| crystal | space group | case | functional | remark | defect formation energy [eV] |
|---|---|---|---|---|---|
| ScInAlGaO$_6$ | R3, No. 146 | neutral Ga-site vacancy, 40 atoms per supercell, pure elements as reference | MACE-MPA-0+D3(BJ) (machine-learned potential) | - | 8.7 |
| La$_2$SbBi | R$\bar{3}$m, No. 166 | neutral Sb-site vacancy, 28 atoms per supercell, pure elements as reference | DFT (LDA) | doubtful: it includes the strain energy of another functional's geometry | 3.3 |
| MoSSe | P-6m2 | neutral H interstitial, 24-atom cell, from the pure elements | SevenNet-l3i5+D3(BJ) (machine-learned potential) | - | 1.8 |
| Si$_2$GeSn | P$\bar{4}$m2, No. 115 | neutral Si-site vacancy, 32-atom supercell at +2.4% equibiaxial strain parallel to (001), pure elements as reservoirs | DFT (LDA) | - | 2.1 |
| hafnium diselenide (HfSe$_2$) | - | neutral Hf-site vacancy in a sheet, 36-atom simulation cell, Hf-rich chemical potentials | DFT-PBEsol | doubtful | 7.3 |
| GeSiN$_2$O | Cm, No. 8 | neutral Cu interstitial defect, 30 atoms per supercell, pure elements as reference | RPBE | doubtful: it includes the strain energy of another functional's geometry | 2.7 |
| Sb$_6$SeTe$_8$ | Cm, No. 8 | neutral Se antisite on the Te site (site 4 of 5), 30 atoms per supercell, pure elements as reference | r²SCAN+D3(BJ) | - | -0.1 |
| titanium orthosilicate (TiSiO$_4$) | Cmmm, No. 65 | neutral Si antisite on the Ti site, biaxial ε$_∥$ = -2%, (001) plane in the ordered lattice's basis, cell size 24 atoms, μ$_i$ at pure-element values | DFT-PBE | - | 1.4 |
| Ta$_5$NbN$_6$ | Pm, No. 6 | neutral N-site vacancy (site 1 of 6), 24 atoms per supercell, pure elements as reference | DFT (r2SCAN) | - | 3.7 |
| 2H-silicon carbide | P6$_3$mc, No. 186 | neutral native C interstitial, 36-atom simulation cell, C-rich chemical potentials | revPBE | doubtful: it includes the strain energy of another functional's geometry | 6.9 |
| In8TeSeS6 | Cm | neutral indium vacancy (site 3 of 6), 32-atom cell, from the pure elements | DFT-PBE | - | 3.1 |
| Ti$_5$Te$_4$ | I4/m, No. 87 | neutral Te-site vacancy, 27-atom simulation cell, Te-rich chemical potentials | PET-OMat-S (machine-learned potential) | - | 3.6 |
| La2MgIn9 | P-3m1 | neutral La interstitial, 36-atom cell, from the pure elements | SevenNet-0 (machine-learned potential) | - | -1.7 |
| CaLaCu$_4$Ge$_4$ | C2/m, No. 12 | neutral native La interstitial, 30 atoms per supercell, pure elements as reference | MACE-MPA-0 (machine-learned potential) | - | 1.6 |
| InGa3Al2P6 | P1 | neutral P vacancy (site 6 of 6), 24-atom cell, from the pure elements | PET-OMat-S (machine-learned potential) | - | 3.4 |
| Zn$_2$STe | R3m, No. 160 | neutral Te-site vacancy, 28 atoms per supercell, pure elements as reference | DFT-PBEsol | - | 1.8 |
| ditungsten boride (W$_2$B) | I4/mcm, No. 140 | neutral H interstitial defect, 24-atom simulation cell, W-rich chemical potentials | DFT (LDA) | doubtful: it includes the strain energy of another functional's geometry | 0.3 |
| InGaP$_2$ | P3m1, No. 156 | neutral P-site vacancy (site 6 of 6), 36 atoms per supercell, pure elements as reference | MACE-MPA-0+D3(BJ) (machine-learned potential) | - | 1.3 |
| InAlN$_2$ | P3m1, No. 156 | neutral Al-site vacancy (site 2 of 2), 32 atoms per supercell, pure elements as reference | revTPSS | doubtful: it includes the strain energy of another functional's geometry | 8.5 |
| Ti$_2$InN$_3$ | P$\bar{3}$m1, No. 164 | neutral In antisite on the Ti site, 24 atoms per supercell, pure elements as reference | DFT-PBE | doubtful: it includes the strain energy of another functional's geometry | 6.1 |
| SnSi$_3$Ge$_4$ | P3m1, No. 156 | neutral Ge-site vacancy (site 4 of 4), 32 atoms per supercell, pure elements as reference | MACE-MPA-0 (machine-learned potential) | - | 2.6 |
| Sn$_2$Si$_4$C$_3$Ge$_3$ | P3m1, No. 156 | neutral Si-site vacancy (site 2 of 4), 36 atoms per supercell, pure elements as reference | DFT-PBEsol | doubtful | 1.6 |
| GaAl$_3$O$_6$ | R3, No. 146 | neutral Al-site vacancy (site 3 of 3), 40 atoms per supercell, pure elements as reference | DFT-PBE | doubtful: it includes the strain energy of another functional's geometry | 11.7 |
| GaS | R-3m | neutral Ga vacancy, under +2.4% of biaxial strain in the (0001) plane, 64-atom cell, S-rich | PET-MAD-S 1.6+D3(BJ) (machine-learned potential) | - | 0.7 |
| NbW$_3$S$_8$ | Pmm2, No. 25 | neutral W-site vacancy (site 2 of 3), 24 atoms per supercell, pure elements as reference | PBE+D3(BJ) | - | 5.5 |
| InGa$_2$Al$_3$P$_6$ | P31m, No. 157 | neutral P-site vacancy (next to 3 Al and 1 Ga), 36 atoms per supercell, pure elements as reference | BLYP | doubtful: it includes the strain energy of another functional's geometry | 3.9 |
| InGaAl2O6 | R3 | neutral indium vacancy, 40-atom cell, from the pure elements | MACE-MPA-0+D3(BJ) (machine-learned potential) | - | 7.8 |
| SnGeSTe | R3m | neutral S-on-Te antisite, 28-atom cell, from the pure elements | MACE-MPA-0 (machine-learned potential) | - | -0.1 |
| HfAgGe | I4/mmm, No. 139 | neutral Ag antisite on the Ge site, 30 atoms per supercell, pure elements as reference | PET-OMat-S (machine-learned potential) | - | 1.5 |
| indium antimonide-I | - | neutral Sb-site vacancy, 32-atom simulation cell, Sb-rich chemical potentials | DFT-PBE | doubtful: it includes the strain energy of another functional's geometry | 1.6 |
| Ga3AsSb2 | P3m1 | neutral Ga interstitial, 24-atom cell, from the pure elements | DFT (LDA) | doubtful: it includes the strain energy of another functional's geometry | 1.6 |
| TaNbO$_5$ | Pm, No. 6 | neutral Nb-site vacancy, 28 atoms per supercell, pure elements as reference | SCAN | doubtful: it includes the strain energy of another functional's geometry | 16.4 |